At the rSCAN level, ordered SrZr0.5Ti0.5O3 (Pmm2) shows a mean electron effective mass of 1.93 m_e.

At the r²SCAN level, pyrite-type PtP2 ((001) plane strained biaxially by -1.5%) shows a hole mass (harmonic mean over directions) of 0.232 m_e, an energy relative to the unstrained cell of 11.22 meV/atom and a mean in-plane stress, positive in tension of -7.802 GPa.

At the GGA-PBEsol level, a sheet of GeBi2Te4 (+0.5% biaxial strain in its plane) shows a mean distance to the nearest neighbour of 3.001 Å, a height between the outermost atoms of 11.05 Å, a shortest distance from Bi to its first shell of neighbours of 3.027 Å and a longest distance from Bi to its first shell of neighbours of 3.223 Å.

According to GGA-PBE, O8 Ti3 V1 (Cm) has a lattice constant a of 12.28 Å, a lattice constant b of 3.762 Å, a lattice constant c of 6.590 Å, a density of 3.680 g/cm³, a mean distance to the nearest neighbour of 1.846 Å and a β of the conventional cell of 107.1 °.

In experiments on unstrained SiC (2H wurtzite, P63mc), the density is 3.2 g/cm³ (single crystal, X-ray density, X-ray diffraction). In experiments on unstrained SiC (α, wurtzite, P63mc), a = 3.081, c = 5.039 Å. At the GGA-PBE level, 2H-SiC (P6_3mc) ((0001) plane strained biaxially by -1%) shows a lattice constant a of 3.061 Å, a lattice constant c of 5.084 Å, a density of 3.229 g/cm³, a mean distance to the nearest neighbour of 1.879 Å, a shortest distance from C to its first shell of neighbours of 1.879 Å and a longest distance from C to its first shell of neighbours of 1.904 Å.

At the HSE level, LiMg6MnO8 (P4/mmm) (+2% biaxial strain in the (100) plane) shows a largest spin moment on one atom of 3.369 μB.

At the PET-OMat-S (machine-learned potential) level, Cl1 La1 Te1 (P4/nmm) (-2.4% [110] uniaxial strain) shows an energy relative to the unstrained cell of 4.756 meV/atom and a uniaxial stress, positive in tension of -2.267 GPa.

At the PET-OMat-S (machine-learned potential) level, Ge1 Se1 (P6_3mc) (remark: doubtful: it includes the strain energy of another functional's geometry) shows an energy relative to the R3m structure of 102.3 meV/atom.

At the GGA-PBE level, ordered Ga0.5Al0.5P (R3m) shows a volume of 20.9 Å³/atom.

At the GGA-PBE level, Ni2SeTe (P-6m2) shows a density of states within about 0.2 eV of the Fermi level of 0.657 states/eV per atom and a mean Fermi velocity of 4.138 10⁵ m/s.

At the MACE-MPA-0 (machine-learned potential) level, ordered Mg0.5Zn0.5O (Pmn2_1) (-2% [010] uniaxial strain) (remark: without LO-TO splitting) shows a highest zone-center phonon frequency of 522 cm-1.

According to r²SCAN+D3(BJ), Hf2 S6 Ti1 (C2/m) (+2% biaxial (001) strain at constant perpendicular cell length) has a hole mass (harmonic mean over directions) of 0.779 m_e, an energy relative to the unstrained cell of 8.893 meV/atom and a mean in-plane stress, positive in tension of 3.428 GPa.

At the GGA-PBEsol level, Ga5AlAs6 (Cm) (-0.8% uniaxial strain along [001]) shows a mean electron effective mass of 0.04 m_e.

At the rev-vdW-DF2 level, C2 Si1 Ta1 (Pmm2) shows a density of 8.331 g/cm³, a mean distance to the nearest neighbour of 1.823 Å, a lattice constant a of 2.596 Å, a lattice constant b of 2.892 Å, a lattice constant c of 6.189 Å and a mean distance from the Ta site to its 4 nearest neighbours of 2.454 Å.

At the GGA-PBEsol level, CsKWF6 (P4/nmm) shows a calculated band gap of 0.00 eV.

According to WC, Hf1 N2 Si1 (P4/mmm) has a volume of 11.0 Å³/atom.

According to GFN1-xTB (tight binding), a nanosheet of C (ε_yy = +2%, other strain components zero, y in-plane and ⊥ shortest lattice vector) (remark: without LO-TO splitting) has a highest zone-center phonon frequency of 1448 cm-1.

At the optB86b-vdW level, Nb1 Re1 V2 Zr2 (C2/m) ((010) plane strained biaxially by -1.5%) shows a density of states within about 0.2 eV of the Fermi level of 1.105 states/eV per atom.

According to HSE06@PBE, a nanosheet of In1 Te1 has an electron affinity of 3.84 eV.

According to PBE+D3(BJ), C1 Ge1 (P6_3/mmc) has a volume of 17.7 Å³/atom.

According to MACE-MPA-0 (machine-learned potential), Al3 N2 P1 (Cmc2_1) has a lowest optical phonon at the zone centre (negative if imaginary) of 155.9 cm⁻¹.

At the HSE level, LaPbAlTiO6 (F-43m) shows a calculated smallest direct gap of 4.108 eV.

According to GGA-PBE, Ag1 Ba2 In1 O4 (P4/mmm) (remark: without LO-TO splitting) has a highest zone-center phonon frequency of 628 cm-1.

According to GGA-PBEsol, Fe1 Ni6 Pt1 (P4/mmm) has a net magnetic moment of 0.86 μB/atom.